First-principles data

r2SCAN+rVV10 run on monoclinic Bi2O3(010)/monoclinic Nb2O5(100) finished: interfacial work of separation = 0.675 J/m², shortest film–substrate distance = 1.87 Å, interfacial dipole shift = -2.13 eV
r2SCAN+rVV10 run on P63/mmc NiSb(10-10) on Fm-3m Cu(111), fit 3 finished: interfacial work of separation = 1.81 J/m², shortest film–substrate distance = 2.43 Å, ΔΦ (NiSb relative to Cu) = -0.148 eV
r2SCAN+rVV10 run on L21 Co2FeAl(110)/perovskite CaSnO3(001) (remark: this method failed a lab check: work of separation) finished: interfacial work of separation = 2.31 J/m²
r2SCAN+rVV10 run on fcc Cu(111)/cubic Co2MnSi(111) finished: interfacial work of separation = 3.76 J/m², shortest film–substrate distance = 2.32 Å, ΔΦ (Cu relative to Co2MnSi) = 0.877 eV